{"formula": "Pt2B", "sg": "Pnnm", "xc": "DFT-HSE06", "remark": "doubtful: it includes the strain energy of another functional's geometry", "formation energy per atom [eV atom⁻¹]": -0.37}
{"formula": "Ti3Pt3Ge2Si (100)", "sg": "Imm2", "case": "6.2 Å slab", "xc": "DFT-HSE06", "work function φ [eV]": 4.26}
{"formula": "Ag3Cu", "sg": "P4/nmm", "case": "zinc substitutional on silver (ZnAg) (site 3 of 3), 1-in-24 replacement", "xc": "DFT-r2SCAN", "density of states within about 0.4 eV of the Fermi energy [states/eV per atom]": 0.283}
{"formula": "MgHg3Se2Te2", "sg": "Pmm2", "case": "phosphorus substitutional on selenium (PSe) (next to 4 Hg), 1-in-8 replacement", "xc": "mBEEF", "ΔE_sub [eV]": 1.27}
{"formula": "Zn5S2Se3", "sg": "Cm", "case": "P substituting for Se (site 2 of 3), 1 in 9", "xc": "DFT-HSE06", "remark": "doubtful: it includes the strain energy of another functional's geometry", "ΔE_sub [eV]": 2.51}
{"formula": "Ti4Nb3N7", "sg": "C2/m", "case": "neutral nitrogen vacancy (VN) (site 2 of 4), simulation box of 42 atoms", "xc": "DFT-PBEsol", "density of states within about 0.4 eV of the Fermi energy [states/eV per atom]": 0.412}
{"formula": "GdVO4 (100)", "sg": "I41/amd", "case": "10.8 Å slab", "xc": "DFT-r2SCAN", "maximum site-projected spin moment [μB]": 6.931}
{"formula": "Ba4ScBi3O12", "sg": "Im-3m", "xc": "r2SCAN-L", "density of states within about 0.4 eV of the Fermi energy [states/eV per atom]": 0.157}